GGA-PBEsol run on MgZn4O5 [Imm2] finished: electron effective mass = 0.18 m_0
GGA-PBE run on Pb₂ScSbO₆ [Imm2], -1.6% equibiaxial strain in (100) finished: electron effective mass = 0.35 m_0
DFT-LDA run on HfO2 [Pca21], +3% biaxial strain in the (001) plane finished: electron effective mass = 1.77 m_0
GGA-PBE run on AlGaBN₃ [P3m1], at 2.5 GPa finished: electron effective mass = 0.41 m_0
PBE+D4 run on Si₂P₂O [Cmc2₁], -2% equibiaxial strain in (001) (remark: doubtful: the k-points may have missed a band edge, or a crossing of bands) finished: electron effective mass = 0.37 m_0
GGA-PBEsol run on thortveitite-type In2Ge2O7 [C2/m], +1.8% shear strain between [100] and [010] finished: electron effective mass = 0.24 m_0
GGA-PBE run on Al₂LuLaO₆ [R3], +1% equibiaxial strain in (0001) (remark: doubtful) finished: electron effective mass = 6.47 m_0
GGA-PBEsol run on HgZn3S3Se [P3m1] finished: electron effective mass = 0.11 m_0
GGA-PBEsol run on GaInSSe, 2D sheet, in-plane εxx = εyy = +0.5% finished: electron effective mass = 0.20 m_0
DFT-LDA run on Rb₃CsI₂Br₂ [I4/mmm] finished: electron effective mass = 0.33 m_0
GGA-PBEsol run on ordered Sn₀.₅Si₀.₅O₂ [P2], using the TiSiO₄ cell parameters finished: electron effective mass = 0.50 m_0
GLLB-SC run on MgCd2HgTe4 [Cm] finished: electron effective mass = 0.10 m_0
GGA-PBEsol run on MgPbS₂ [R3̄m] finished: electron effective mass = 0.29 m_0
PW91 run on ordered Ge₀.₇₅Si₀.₂₅O₂ [P2/m], +2.4% equibiaxial strain in (010) finished: electron effective mass = 0.27 m_0
DFT-LDA run on BiNbK₂O₆ [R3] (remark: doubtful) finished: electron effective mass = 0.70 m_0
DFT-LDA run on Zn₂SO₄ [P2/c], +0.75% equibiaxial strain in (001) finished: electron effective mass = 0.39 m_0